Calculations on parascandolaite (KMgF3) ((001)-plane biaxial strain: +2.4%, cell clamped out of plane) with r2SCAN+rVV10 yield a total energy per atom referenced to zero strain of 7.058 meV/atom and a direction-averaged in-plane stress σ_ip (positive for tension) of 4.303 GPa.

Calculations on GeSi3 (P3m1) (-3% biaxial strain in the (0001) plane, other dimensions held) with DFT (PBEsol) yield a total energy per atom referenced to zero strain of 27.98 meV/atom and a direction-averaged in-plane stress σ_ip (positive for tension) of -7.706 GPa.

With PBE+D3(BJ), we obtain for cuprite (Cu2O) (+1.5% [001] uniaxial strain, lateral dimensions fixed) a total energy per atom referenced to zero strain of 1.105 meV/atom and a uniaxial stress (tension positive) of 1.796 GPa.

With DFT (PBE), we obtain for rock-salt BaS (Fm-3m) (-0.75% biaxial strain in the (111) plane) a total energy per atom referenced to zero strain of 0.895 meV/atom and a direction-averaged in-plane stress σ_ip (positive for tension) of -0.533 GPa.

Calculations on B3 ZnO (+1.5% (111) biaxial strain) with PBE+D3 yield a total energy per atom referenced to zero strain of 3.870 meV/atom and a direction-averaged in-plane stress σ_ip (positive for tension) of 3.345 GPa.

Calculations on wurtzite InN (P63mc) (+3% biaxial strain in the (0001) plane) with DFT (PBE) yield a total energy per atom referenced to zero strain of 20.11 meV/atom and a direction-averaged in-plane stress σ_ip (positive for tension) of 6.310 GPa.

Calculations on half-Heusler ScNiSb (+0.5% (111) biaxial strain) with PET-OMat-S (machine-learned potential) yield a total energy per atom referenced to zero strain of 0.633 meV/atom and a direction-averaged in-plane stress σ_ip (positive for tension) of 1.043 GPa.

Calculations on cubic NiSi2 (Fm-3m) (-1.5% axial strain in the [001] direction) with PET-OMat-S (machine-learned potential) yield a total energy per atom referenced to zero strain of 0.772 meV/atom and a uniaxial stress (tension positive) of -1.251 GPa.

With PET-MAD-S 1.6 (machine-learned potential), we obtain for δ′-NbN (P63/mmc) (+1% biaxial strain in the (0001) plane) a total energy per atom referenced to zero strain of 4.172 meV/atom and a direction-averaged in-plane stress σ_ip (positive for tension) of 6.166 GPa.

Calculations on Ag (Fm-3m) (+1.5% biaxial strain in the (001) plane) with SevenNet-l3i5 (machine-learned potential) yield a total energy per atom referenced to zero strain of 1.543 meV/atom and a direction-averaged in-plane stress σ_ip (positive for tension) of 0.870 GPa.

Calculations on B2 MgAg (Pm-3m) (+1.6% (110) biaxial strain) with r2SCAN meta-GGA (remark: doubtful) yield a total energy per atom referenced to zero strain of 3.809 meV/atom.

Calculations on zinc-blende InP (-1.5% [111] uniaxial strain, lateral dimensions fixed) with SCAN yield a total energy per atom referenced to zero strain of 3.128 meV/atom and a uniaxial stress (tension positive) of -2.167 GPa.

Calculations on B2 ScAg (+3% axial strain in the [001] direction) with PET-OMAD-S (machine-learned potential) yield a total energy per atom referenced to zero strain of 2.287 meV/atom and a uniaxial stress (tension positive) of 1.249 GPa.

With SCAN, we obtain for BaHgO2 (R-3m) (-1.5% biaxial strain in the (0001) plane, other dimensions held) a total energy per atom referenced to zero strain of 3.596 meV/atom and a direction-averaged in-plane stress σ_ip (positive for tension) of -1.513 GPa.

With Stillinger-Weber (force field), we obtain for zinc-blende CdTe (+1% (001) biaxial strain) a total energy per atom referenced to zero strain of 1.308 meV/atom and a direction-averaged in-plane stress σ_ip (positive for tension) of 0.611 GPa.

Calculations on rock-salt TiN (Fm-3m) (+1% (110) biaxial strain) with SevenNet-0 (machine-learned potential) yield a total energy per atom referenced to zero strain of 2.997 meV/atom and a direction-averaged in-plane stress σ_ip (positive for tension) of 4.966 GPa.

With MACE-MPA-0 (machine-learned potential), we obtain for cubic Pt (Fm-3m) (+3% axial strain in the [110] direction) a total energy per atom referenced to zero strain of 4.384 meV/atom and a uniaxial stress (tension positive) of 2.541 GPa.

Calculations on purple plague (AuAl2) ((001)-plane biaxial strain: +2%, cell clamped out of plane) with EAM (force field) yield a total energy per atom referenced to zero strain of 5.658 meV/atom and a direction-averaged in-plane stress σ_ip (positive for tension) of 2.206 GPa.

Calculations on wurtzite ZnS (P63mc) (+0.5% uniaxial strain along [0001]) with Stillinger-Weber (force field) yield a total energy per atom referenced to zero strain of 0.092 meV/atom and a uniaxial stress (tension positive) of 0.306 GPa.

With DFT-LDA, we obtain for tetragonal OsAl2 (I4/mmm) (+0.5% (110) biaxial strain) a total energy per atom referenced to zero strain of 0.957 meV/atom and a direction-averaged in-plane stress σ_ip (positive for tension) of 2.274 GPa.

With PBE+D3(BJ), we obtain for Ge3Si (P3m1) (-4.5% biaxial strain in the (0001) plane) a total energy per atom referenced to zero strain of 56.62 meV/atom and a direction-averaged in-plane stress σ_ip (positive for tension) of -9.727 GPa.

With DFT (PBE), we obtain for wurtzite SiGe (+3.6% (0001) biaxial strain) a total energy per atom referenced to zero strain of 30.67 meV/atom and a direction-averaged in-plane stress σ_ip (positive for tension) of 5.620 GPa.

With PBE+D4, we obtain for β-Li3N (+3% [1-100] uniaxial strain, lateral dimensions fixed) a total energy per atom referenced to zero strain of 2.559 meV/atom and a uniaxial stress (tension positive) of 3.159 GPa.

Calculations on tetragonal BeSO4 (I-4) ((001)-plane biaxial strain: +2.4%, cell clamped out of plane) with PET-MAD-S 1.6 (machine-learned potential) yield a total energy per atom referenced to zero strain of 2.645 meV/atom and a direction-averaged in-plane stress σ_ip (positive for tension) of 1.454 GPa.

With DFT (PBEsol), we obtain for rhombohedral NaTlO2 (R-3m) (-1% (0001) biaxial strain) a total energy per atom referenced to zero strain of 1.979 meV/atom and a direction-averaged in-plane stress σ_ip (positive for tension) of -2.166 GPa.

Calculations on zinc-blende BeSe (+0.75% axial strain in the [111] direction) with DFT-LDA yield a total energy per atom referenced to zero strain of 0.395 meV/atom and a uniaxial stress (tension positive) of 1.225 GPa.

Calculations on CrB-type NbB (+1% [010] uniaxial strain, lateral dimensions fixed) with SevenNet-0 (machine-learned potential) yield a total energy per atom referenced to zero strain of 1.246 meV/atom and a uniaxial stress (tension positive) of 3.430 GPa.

Calculations on 2H-SiC (P63mc) (+2% biaxial strain in the (0001) plane) with DFT (PBE) yield a total energy per atom referenced to zero strain of 13.87 meV/atom and a direction-averaged in-plane stress σ_ip (positive for tension) of 10.75 GPa.

With rigid-ion Morse (force field), we obtain for tetragonal Mg2ZnO3 (I4/mmm) (+0.75% (001) biaxial strain) a total energy per atom referenced to zero strain of 1.046 meV/atom and a direction-averaged in-plane stress σ_ip (positive for tension) of 2.340 GPa.

With GFN1-xTB (tight binding), we obtain for tetragonal InAl2P2As (I-4m2) (+1.5% (001) biaxial strain) a total energy per atom referenced to zero strain of 2.221 meV/atom and a direction-averaged in-plane stress σ_ip (positive for tension) of 1.012 GPa.

With DFT-LDA, we obtain for tetragonal Al3BN2P2 (P-4m2) (+1.6% axial strain in the [001] direction) a total energy per atom referenced to zero strain of 1.427 meV/atom and a uniaxial stress (tension positive) of 2.349 GPa.

Calculations on cubic CdO (Fm-3m) (-1.5% (111) biaxial strain) with DFT (PBEsol) yield a total energy per atom referenced to zero strain of 3.659 meV/atom and a direction-averaged in-plane stress σ_ip (positive for tension) of -3.069 GPa.